First-principles data

| Crystal | Symmetry | Case | Functional | Remark | Result | lab value |
|---|---|---|---|---|---|---|
| Fe2GaN | P21 | - | GGA-PBEsol | - | density of states within about 0.2 eV of the Fermi energy 0.632 states/eV per atom; spin polarization P close to the Fermi level -55.17 %; largest local spin magnetic moment μ_spin 1.609 μ_B | - |
| SnSi5C4Ge2 | P3m1 | - | GFN1-xTB (tight binding) | - | elastic stiffness constant C33 266.6 GPa; elastic stiffness constant C44 39.79 GPa | - |
| cinnabar-type mercury monoxide | - | ε = +1.5% along [1-100], all other strain components zero | r2SCAN+D3(BJ)-ATM | - | frequency of the lowest Γ-point optical mode (negative values denote imaginary frequencies) 38.37 1/cm; direction-averaged optical dielectric constant 5.393; n_avg (long-wavelength limit, mean over directions) 2.322 | unstrained HgO (montroydite, orthorhombic, Pnma): refractive index 2.5 (at 589 nm, single value) |
| Ge3Si2C3 | Amm2 | - | GGA-PBE | - | a 3.336 Å; b lattice parameter 5.785 Å; unit-cell parameter c 12.17 Å; density 4.384 g/cm³; mean nearest-neighbor separation 1.893 Å | - |
| Al6P4SbAs | Pm | - | GGA-PBEsol | - | calculated minimum direct band gap 0.539 eV | - |
| SbAlSe2Te | R3m | - | SevenNet-l3i5+D3(BJ) (machine-learned potential) | - | elastic stiffness constant C44 19.96 GPa; Voigt-Reuss-Hill Poisson ratio ν_VRH 0.329 | - |
| MnFePtNi9 | P4mm | - | GGA-PBEsol | - | density of states within about 0.4 eV of the Fermi energy 1.143 states/eV per atom; spin polarization P close to the Fermi level -41.62 %; largest local spin magnetic moment μ_spin 3.243 μ_B | - |
| Y2AlN3 | Immm | - | GGA-PBEsol | - | θ_D^el 614.9 K | - |
| Al2BAs3 | P3m1 | - | GGA-PBE | - | density 3.929 g/cm³; mean nearest-neighbor separation 2.287 Å; a 3.842 Å; unit-cell parameter c 9.572 Å; mean bond length between the Al site and its 4 nearest neighbours 2.426 Å | - |
| GeBiScTe4 | - | ultrathin sheet | LDA | doubtful | electron affinity χ 4.96 eV | - |
| In2AlN2Sb | P3m1 | - | r²SCAN | - | density of states within about 0.2 eV of the Fermi energy 0.189 states/eV per atom | - |
| Sr2ZrSnO6 | Pmna | - | GGA-PBE | - | average electron effective mass 0.39 m0 | - |
| Ni3Sn2In2 | C2/m | - | LAK | doubtful: it includes the strain energy of another functional's geometry | formation energy -0.05 eV atom⁻¹ | - |
| Mn2NiAuSb2 | R3m | - | PET-OMat-S (machine-learned potential) | without LO-TO splitting | highest Γ-point phonon frequency 223 1/cm | - |
| ScZn3 | P63/mmc | - | GGA-PBEsol | - | density of states within about 0.2 eV of the Fermi energy 0.501 states/eV per atom | - |
| Al3TaO7 | Cmmm | - | MACE-MPA-0+D3(BJ) (machine-learned potential) | - | formation energy -2.58 eV atom⁻¹ | - |
| Ba2TlReO6 | Fm-3m | - | LDA | doubtful: the gap is so narrow that the bands may be inverted | average electron effective mass 1.32 m0 | - |
| 2H-gold | - | (11-20) plane strained biaxially by +1% | GGA-PBE | - | density of states within about 0.2 eV of the Fermi energy 0.307 states/eV per atom; energy difference ΔE with respect to the unstrained lattice -1.088 meV per atom; average in-plane stress (tensile positive) -0.254 GPa | - |
| K3ClI2 | P-3m1 | (11-20) plane strained biaxially by -1.2% | r²SCAN | - | volume per atom 39.1 Å³ per atom | - |
| delta1-molybdenum mononitride | - | - | WC | - | density of states within about 0.2 eV of the Fermi energy 0.559 states/eV per atom; average v_F 6.143 10⁵ m/s | - |
| NaNbS2 | P63/mmc | on the lattice of NaNbSe2 | GGA-PBE | - | bulk modulus B_0 38 GPa | - |
| yttrium monoarsenide | Fm-3m | with the lattice vectors of YSb | GGA-PBE | - | density of states within about 0.2 eV of the Fermi energy 0.086 states/eV per atom; Voigt–Reuss–Hill shear modulus 32.07 GPa; Young's modulus E in the Hill approximation 72.64 GPa; elastic stiffness constant C11 67.90 GPa; elastic stiffness constant C12 15.45 GPa; elastic stiffness constant C44 36.69 GPa | - |
| Mg2InGa3O8 | R-3m | (0001) plane strained biaxially by -0.8% | GGA-PBEsol | - | ε_⊥ (normal to the (0001) plane) 0.508 % | - |
| ordered Si0.5Ge0.5 | Pmma | (010) plane strained biaxially by -1% | PET-OMAD-S (machine-learned potential) | - | energy difference ΔE with respect to the unstrained lattice 2.151 meV per atom; average in-plane stress (tensile positive) -1.617 GPa | - |
| In2FeF4 | I4/mmm | - | r²SCAN | doubtful | density of states within about 0.2 eV of the Fermi energy 0.562 states/eV per atom | - |
| Zn3CSe | R32 | - | HSE06@PBE | - | calculated energy band gap 1.81 eV | - |
| VTiSi2 | Pmmm | - | GGA-PBE | - | formation energy -0.41 eV atom⁻¹ | - |
| ZrRuN2 | P-3m1 | - | GGA-PBEsol | - | density of states within about 0.2 eV of the Fermi energy 0.658 states/eV per atom | - |
| In2PBi | R3m | - | GGA-PBEsol | - | density 6.281 g/cm³; mean nearest-neighbor separation 2.637 Å; a 4.418 Å; unit-cell parameter c 22.03 Å; mean bond length between the Bi site and its 4 nearest neighbours 2.841 Å | - |
| ordered WSe0.5Te1.5 | P-3m1 | pressure: 4 GPa | PBE+D3(BJ) | - | relative change in volume ΔV/V_0 -6.130 % | - |
| ordered Mg0.75Zn0.25O | P3m1 | - | GGA-PBEsol | - | volume per atom 11.9 Å³ per atom | - |
| SnPtS4 | P-3m1 | +2.25% biaxial strain in the (0001) plane, other dimensions held | rVV10 | - | directional harmonic mean hole mass ⟨1/m_h*⟩⁻¹ 1.490 m0 | - |